Zr3SSe3Te2 [Cm]; rev-vdW-DF2; average DOS within approximately ±0.2 eV of the Fermi level 0.167 states/eV per atom
Co3Ru2Si5 [C2/m]; r2SCAN; average DOS within approximately ±0.2 eV of the Fermi level 0.271 states/eV per atom
iron monoboride (FeB) [P-6m2], +1.5% uniaxial strain along [1-100]; HSE12s (remark: doubtful: the run may have ended in a false, metastable or unconverged electronic or spin state); average DOS within approximately ±0.2 eV of the Fermi level 0.288 states/eV per atom; average Fermi velocity 5.401 10⁵ m/s; E(ε) − E(0) 2.521 meV atom⁻¹; uniaxial stress σ (positive in tension) 6.896 GPa
CoCu6 [Fmmm]; PBEsol; average DOS within approximately ±0.2 eV of the Fermi level 0.529 states/eV per atom; spin polarisation near the Fermi level -39.44 %; largest on-site spin moment 1.569 μ_B
Co6SiSb [P4/mmm], -1.5% uniaxial strain along [001]; PBEsol; average DOS within approximately ±0.2 eV of the Fermi level 1.431 states/eV per atom; spin polarisation near the Fermi level -31.20 %; largest on-site spin moment 0.651 μ_B; magnetocrystalline anisotropy energy (MAE, easy axis positive) 0.018 meV atom⁻¹; magnetocrystalline anisotropy energy density (positive for an easy axis) 0.267 MJ/m³; orbital moment of the most magnetic element 0.013 μ_B
ZrIr7 [Fm-3m]; r2SCAN; average DOS within approximately ±0.2 eV of the Fermi level 0.700 states/eV per atom
Y2Ni2Zn [Immm], +1.5% shear strain between [100] and [010]; vdW-DF2; average DOS within approximately ±0.2 eV of the Fermi level 0.708 states/eV per atom
BaPdSn2 [Cmcm]; PBEsol; average DOS within approximately ±0.2 eV of the Fermi level 0.533 states/eV per atom; arithmetic mean of the Voigt and Reuss shear moduli 27.24 GPa; Young's modulus E in the Hill approximation 71.13 GPa; Voigt-Reuss-Hill Poisson ratio ν_VRH 0.305; speed of sound (longitudinal, polycrystalline) 3.635 km/s; S-wave velocity of the polycrystalline material 1.924 km/s